amorphous In-Ga-Zn oxide (In:Ga:Zn = 1:3:6), O atom (neighbours Ga at 1.86 Å (which has 4 O), Zn at 1.95 Å (4 O), Zn at 2.06 Å (4 O), Zn at 2.25 Å (5 O); 2.39 Å from the defect) at interstitial H (charge 0; as H on metal; nearest metals Zn at 1.8 Å, Ga at 2.8 Å, Zn at 2.9 Å, Zn at 3.0 Å and Zn at 3.2 Å) by r²SCAN (remark: a learned potential made the glass; the structure isn't a minimum in HSE06; this form is never the stable one in HSE06) => isotropic ¹⁷O hyperfine constant a_iso -18.8 MHz, ¹⁷O hyperfine coupling Axx (smallest-magnitude principal value) -8.1 MHz, ¹⁷O hyperfine principal value (intermediate in magnitude) -8.1 MHz, ¹⁷O hyperfine principal value (largest in magnitude) -40.1 MHz
F at an interstitial site in a-In2O3, at a site where it rests at charge -1 as a fluoride ion, with F bonded to In at 2.12 Å, In at 2.14 Å, Fermi level at the conduction band minimum, against ½F2 by HSE06 (relaxed in HSE06) (remark: a learned potential made the glass; not checked against measurements; one site in one model; includes a lasting rearrangement of the glass) => formation energy of the defect in the -1 charge state -2.55 eV
BH on W(110) by rev-vdW-DF2 => q_Bader(ads) -0.62 e, adsorption-induced work function change at a coverage of one adsorbate per 1.14 nm² 0.11 eV, largest harmonic frequency of the adsorbed species 2482 cm⁻¹
non-crystalline Ga-Zn oxide of metal composition Ga:Zn = 5:1, Ga atom (bonded to 4 O; to 5 O without the defect; 3.23 Å from the defect) at an O vacancy (charge +2; the missing O was bonded to 3 Ga and 1 Zn; nearest metals Ga at 1.9 Å, Zn at 2.4 Å, Ga at 2.4 Å, Ga at 2.5 Å and Ga at 3.2 Å) by r²SCAN (remark: such values missed their lab check; a learned potential made the glass) => nuclear quadrupole coupling constant C_Q of ⁷¹Ga -18.8 MHz, quadrupolar asymmetry 0.65